{"formula": "H impurity at the bcc W Σ5 (310)[001] symmetric tilt GB", "case": "solute concentration per unit boundary area: 1.26 nm⁻²", "xc": "DFT (PBEsol)", "remark": "the same calculation in r2SCAN missed its lab check", "segregation energy from its most stable site in bulk W (negative if bound) (most stable site) [eV]": -1.08}